Calculated properties

1. InGaZnO4 in the amorphous phase, O atom (bonded to 3 In and 1 Ga; 3.61 Å from the defect) at an O vacancy holding one H (charge +1; as H on metal; the missing O was bonded to 1 In and 3 Zn; nearest metals Zn at 1.9 Å, Zn at 2.0 Å, In at 2.0 Å, Zn at 2.8 Å and Zn at 3.3 Å): LAK on r2SCAN geometries (remark: such values missed their lab check; a learned potential made the glass; includes a lasting rearrangement of the glass) nuclear quadrupole coupling constant C_Q of ¹⁷O -1.53 MHz